When ordered Ta0.5Nb1.5O5 (Pm) is calculated with MACE-MPA-0 (machine-learned potential), the mixing enthalpy with respect to Pbam Ta2O5 and Pbam Nb2O5 is 0.289 meV/atom.

When TaNbO5 (Pmc21) is calculated with DFT-LDA (remark: doubtful: it includes the strain energy of another functional's geometry), the mixing enthalpy with respect to Pbam Ta2O5 and Pbam Nb2O5 is 1.399 meV/atom.

We ran DFT (PBEsol) on Ta3NbO10 (Pm) (remark: doubtful: it includes the strain energy of another functional's geometry) and found that its mixing enthalpy with respect to Pbam Ta2O5 and Pbam Nb2O5 is 0.756 meV/atom.